formula	case	theory	remark	initial-state contribution to the O 1s binding energy shift from the average over O atoms in the defect-free film [eV]	initial-state ΔBE(O 1s) vs. the same atom without the defect [eV]
amorphous InGaZnO4 with a low mass density of 5.24 g cm⁻³	O atom (bonded to 2 In and 1 Zn; 2.81 Å from the defect) at an O vacancy (charge +2; the missing O was bonded to 3 In and 1 Zn; nearest metals In at 2.4 Å, In at 2.6 Å, Zn at 2.8 Å, In at 3.2 Å and Zn at 3.3 Å)	DFT (r2SCAN)	not checked against measurements; a learned potential made the glass; includes a lasting rearrangement of the glass; without the cell's charged background, about 0.2 eV higher per unit of positive charge; with the core hole its sign may differ	-0.06	0.26
a-InGaZnO (In:Ga:Zn = 4:1:1)	O atom (bonded to 3 In; 2.67 Å from the defect) at interstitial H (charge -1; as a hydroxyl; nearest metals In at 2.3 Å, Zn at 2.4 Å, In at 2.5 Å, Zn at 2.5 Å and In at 2.7 Å)	DFT (r2SCAN)	not checked against measurements; a learned potential made the glass; it may ionize in a larger cell; metals trap two of the electrons, and in HSE06 such forms are almost never as stable as charge +1; without the cell's charged background, about 0.2 eV higher per unit of positive charge; with the core hole its sign may differ	-0.45	-0.19